[PBEsol] Nb2CN (P-6m2): electronic density of states near the Fermi level (within about 0.2 eV) = 0.421 states/eV per atom
[optPBE-vdW] Pd2NiGe4 (R-3m), (11-20) surface, 9.6 Å film: electronic density of states near the Fermi level (within about 0.2 eV) = 0.475 states/eV per atom
[BEEF-vdW] Ta2VRu5 (Pbam), (100) surface, 5.3 Å film: electronic density of states near the Fermi level (within about 0.2 eV) = 0.850 states/eV per atom
[HSE06] MgRuNiAl (F-43m): electronic density of states near the Fermi level (within about 0.2 eV) = 0.288 states/eV per atom, mean carrier speed at the Fermi energy = 7.992 10⁵ m/s